DFT results

Zr4Mn3Ir (P2/m, #10) by r²SCAN => theoretical E_g (with SOC) 0.00 eV